First-principles data

Within DFT-PBEsol, BaAg₂ [Cmmm] is found to have an enthalpy of formation of -0.24 eV per atom.

Hf₆MnAs₂ [P-62m] was studied in DFT-HSE06 (remark: doubtful: it includes the strain energy of another functional's geometry), where its enthalpy of formation equals -0.56 eV per atom.

Fe₂PtMnNi₄ [P4/mmm] was studied in mBEEF (remark: doubtful: it includes the strain energy of another functional's geometry), where its enthalpy of formation equals -0.17 eV per atom.

ZrTiV₃Co [R3m] was studied in DFT-PBEsol, where its enthalpy of formation equals -0.16 eV per atom.

TaRe₃S₅Te₃ [P3m1] was studied in r²SCAN+D3(BJ), where its enthalpy of formation equals -0.39 eV per atom.

Within DFT-HSE06, Li₂CdSnS₄ [I-42m] is found to have an enthalpy of formation of -0.95 eV per atom.

Within DFT-HSE06, K₅LiSbAs [R3m] is found to have an enthalpy of formation of -0.45 eV per atom.

BaB₂HfO₆ [R-3] was studied in DFT-HSE06, where its enthalpy of formation equals -3.15 eV per atom.

Ag2CdSnSe2Te2 [Aem2] was studied in PET-OMat-S (machine-learned potential), where its enthalpy of formation equals -0.23 eV per atom.

Within DFT-HSE06, Ni₅Al₄Ge [P4/mmm] is found to have an enthalpy of formation of -0.61 eV per atom.

Within DFT (LDA), CoNi₄ [I4/mmm] is found to have an enthalpy of formation of 0.00 eV per atom.

InAlPAs [P3m1] was studied in SCAN+rVV10, where its enthalpy of formation equals -0.43 eV per atom.

Within DFT-HSE06, B₅PBi₂Sb₂ [I-4m2] (remark: doubtful: it includes the strain energy of another functional's geometry) is found to have an enthalpy of formation of 0.46 eV per atom.

La₂Sb₂Te₃ [R-3m] was studied in rVV10, where its enthalpy of formation equals -0.25 eV per atom.

Within DFT-r2SCAN, Fr2Cu2Br3Cl3 [R-3m] is found to have an enthalpy of formation of -1.21 eV per atom.

Within SOGGA, Ba₃Mg₃In₂Ga [P-62m] is found to have an enthalpy of formation of -0.27 eV per atom.